DFT results

Crystal & System & Functional & Calculated energy gap [eV] & experimental value \\
\hline
A15 Fe & under biaxial strain of +2.4% in the (001) plane, other dimensions fixed & optB86b-vdW & 0.00 & unstrained Fe (Im-3m): band gap = 0 eV (a metal, no gap) \\